DFT results

Compound & Space group & System & Functional & Remark & Result \\
\hline
Sc₂Ni₂In & P4/mbm & r²SCAN geometry & GGA-PBEsol & - & ballistic conductance per area (across the (001) plane) 0.524 ×10¹⁵ S/m²; ballistic conductance per area (across the (100) plane) 0.348 ×10¹⁵ S/m²; ballistic conductance per area (across the (110) plane) 0.336 ×10¹⁵ S/m²; ballistic conductance per area (across the (101) plane) 0.536 ×10¹⁵ S/m²; ballistic conductance per area (across the (111) plane) 0.527 ×10¹⁵ S/m² \\
gas-phase ion-pair formation e⁻ + FeMe → Fe⁺ + CH3⁻ + e⁻ & - & - & r2SCAN-D4//ωB97X-D3(BJ) & not checked against measurements; a ground state's spin is unsure & thermochemical threshold energy at 0 K 9.98 eV \\
SiO₂/Si(001) interface at a compressive biaxial strain of 1.5% & - & O atom (bonded to 1 H at 0.96 Å and 1 Si at 1.61 Å with an angle of 120°; 5.4 Å into the amorphous SiO2 from the interface) in a stack & r2SCAN ΔSCF on HSE06 geometries & atoms' shifts narrowly missed their lab check; one small model of the interface & core-level O 1s binding-energy shift (relative to the mean line inside the amorphous SiO2) -0.13 eV \\
amorphous Al₂O₃ with 7.2×10¹⁴ OH/cm² & - & reaction C6H5FN* + H* → FC6H4NH2 at a full inhibitor layer of FC6H4NH2 (bound by FC6H4NH2 + OH* → C6H5NF* + H2O; 3.6 per nm²), supercell area of 1.11 nm² & ωB97M-V//r2SCAN+rVV10 & r2SCAN+rVV10 missed its lab check on layers' densities and losses; one patch of a glass that a learned potential made; the slab has a lower form & activation barrier 0.84 eV; reaction energy (to the adsorbed products) 0.08 eV; reaction energy (to the separated products) 1.40 eV; desorption energy of the gaseous product 1.32 eV \\
silicon & - & point defect Fᵢ, ground-state configuration in each charge state & r2SCAN meta-GGA & - & relaxation volume (charge -1, Fermi level at the valence band top) 5.7 Å³; relaxation volume (charge -1, Fermi level at the conduction band bottom) 8.6 Å³; slope of the formation energy with tensile biaxial strain in the (001) plane (charge -1, Fermi level at the valence band top) -44 meV/%; slope of the formation energy with tensile strain under uniaxial stress along [110] (charge -1, Fermi level at the valence band top) -21 meV/% \\
clean Si(001)-2×1, with its top layer of Sb & - & reaction N (adatom) + Sb (top layer) → N (top layer) + Sb (adatom) (an adatom's exchange into the top layer), 2.36 nm² cell & rev-vdW-DF2//r2SCAN+rVV10 & not checked against measurements & reaction energy -2.20 eV \\
Ag at the coherently matched interface of an h-BN bilayer with Cu(111) & - & one impurity atom per 0.66 nm², near-coincidence match of 1:1 surface cells, in-plane rotation 0°, misfit accommodated by straining BN 0.7% and 0.7% & RPBE+D4 & not checked against measurements; an idealized interface, with no sites tried inside the BN & segregation energy from a substitutional site in bulk Cu (negative if bound) (most stable site) -0.58 eV \\
reaction H2* + Br* → HBr* + H* on Si-terminated C54-TiSi2(111) & - & - & harmonic transition-state theory on RPBE//rev-vdW-DF2 & DFT didn't follow the whole path & log10 of the forward rate constant in s⁻¹ (200 °C, per site at unit coverages) 0.0; log10 of the forward rate constant in s⁻¹ (300 °C, per site at unit coverages) 1.6; log10 of the forward rate constant in s⁻¹ (400 °C, per site at unit coverages) 2.7; log10 of the backward rate constant in s⁻¹ (300 °C, per site at unit coverages) 10.6 \\